Calculated properties

crystal; symmetry; system; theory; remark; isotropic ²⁷Al HFCC [MHz]; ²⁷Al dipolar hyperfine coupling b (A_∥ = a_iso + 2b) [MHz]
wurtzite AlN; P63mc; Be on Al's site next to Sc on Al's site, charge 0, spin 1/2, about C1 symmetry, nucleus: Al with 4 N at 1.86 to 1.89 Å, 1.89 Å from the atom with the most spin; HSE06 hybrid DFT; the isotropic part lacks core polarization; -26.8; 1.03